Computed values

When PaSc2Zr4Ir3 (P4/mbm) is calculated with r2SCAN meta-GGA, the E_f is -0.64 eV atom⁻¹.

When Pd2Si (P-62m) is calculated with r2SCAN, for the best-conducting or the mean polarisation, the energy ħω_pl of the lowest plasma resonance (highest-conductivity or mean polarisation) is 16.39 eV.

When ZrRu3C (Pm-3m) is calculated with GGA-PBEsol, the square-wire resistivity ρ (w = 8 nm, T = 300 K) is 34.3 uOhm cm.

When MgPtSn (R-3m) is calculated with r2SCAN meta-GGA, the hyperbolic window width ΔE is 0.00 eV, the chroma is 12, the lightness in CIE L*a*b* colour space is 81, the a* (redness/greenness) is -4, the CIE b* is 11 and the minimum plasma energy over polarizations is 5.57 eV.

We ran r2SCAN meta-GGA on CsLiZrTe3 (Cmcm) (remark: without LO-TO splitting) and found that its ω_max(Γ) is 378 cm^-1.

When SrCdTl2 (P4/mmm) is calculated with GGA-PBEsol, the mass density is 9.03 g/cm3 and the DOS at E_F is 0.63 per eV per atom.

We ran r2SCAN meta-GGA on NaMg2Au4 (I4/mmm) and found that its magnetization M is 0.00 μB per atom.

We ran r2SCAN meta-GGA on SnSi2N4 (Fd-3m) and found that its V/N is 9.8 Å³/atom.

We ran r2SCAN+rVV10, averaged at 300 K on TlCrSnS4 (Pm) and found that its average hole effective mass is 1.08 m_e.

When Bi2ZnO4 (I222) is calculated with r2SCAN meta-GGA, the E_f is -1.29 eV atom⁻¹.

When K4Ge2SiTe6 (P-1) is calculated with r2SCAN meta-GGA, the magnetization M is 0.00 μB per atom.

We ran r2SCAN meta-GGA on chalcopyrite BeCN2 (I-42d) and found that its ε_∞ is 4.60, its lowest optical phonon frequency ω_opt(Γ) is 628 cm^-1, its ω_max(Γ) with LO–TO splitting is 1252 cm^-1 and its inverse effective dielectric constant (1/ε_∞ − 1/ε_0) is 0.0752.

When NiAs-type BaO (P63/mmc) is calculated with a calculation of effective masses (r2SCAN on HSE06's structure, without spin-orbit coupling), the minimum eigenvalue of the hole effective-mass tensor is 0.75 m_e, the highest hole effective mass in any crystal direction is 1.76 m_e and the splitting between the top two valence bands at the VBM is 0.93 eV.

We ran GGA-PBE on Ra3Pb (P63/mmc) and found that its V/N is 51.0 Å³/atom.

When full-Heusler ScNi2In is calculated with GGA-PBEsol, the E_f is -0.48 eV atom⁻¹.

We ran r2SCAN+D4 on Hg(SCN)Cl (Pnma) and found that its calculated bandgap energy is 2.79 eV.